Task: estimate the GGA-PBEsol result for K2InBiI4Br2 (P1, no. 1).
Answer: incompressibility 14 GPa

Task: estimate the r²SCAN result for KLi2Sb (Fm-3m, no. 225).
Answer: enthalpy of formation -0.62 eV/atom

Q: What does HISS give for La4Lu (R-3m, no. 166) (under an applied pressure of 2 GPa)?
A: The average DOS within approximately ±0.2 eV of the Fermi level is 1.121 states/eV per atom.

Q: What does HSE06 give for ordered Sn0.25Si0.25Ge0.5 (Pmm2, no. 25) (remark: doubtful: the gap is so narrow that the bands may be crossed or inverted)?
A: The theoretical E_gap is 0.13 eV.

Task: estimate the GGA-PBEsol result for ordered Sc0.5Al0.5N (C2/m, no. 12) (+2% strain along [100], no Poisson relaxation).
Answer: strain energy per atom 5.774 meV per atom and uniaxial tensile stress (negative in compression) 9.604 GPa

Task: estimate the HSE12+SOC result for ordered Ti0.75Zr0.25C (P-6m2, no. 187).
Answer: average DOS within approximately ±0.2 eV of the Fermi level 0.118 states/eV per atom

Q: What does rVV10 give for BiSeCl (P21/m, no. 11)?
A: The average distance from the Bi site to its 6 nearest neighbors is 2.933 Å.

Task: estimate the PET-MAD-S 1.6 (machine-learned potential) result for NaFeS3 (R-3) (-2% biaxial strain in the (0001) plane) (remark: doubtful: it relaxed to a cell whose proportions differ from the given one's by over 8%).
Answer: volume per atom 18.6 Å³ per atom

Q: What does HSE06 give for SrMg2Sn2 (I4/mmm, no. 139)?
A: The enthalpy of formation is -0.27 eV/atom.

Task: estimate the r²SCAN result for Ta2Nb2AsN3 (Pmm2, no. 25).
Answer: theoretical E_g (direct) 0.526 eV

Task: estimate the HSE06 result for RuPt3Ni2 (P3m1) (remark: doubtful).
Answer: enthalpy of formation -0.11 eV/atom

Task: estimate the GGA-PBEsol result for CaZnO2 (P-4m2, no. 115) (remark: without LO-TO splitting).
Answer: ω_max(Γ) 477 cm⁻¹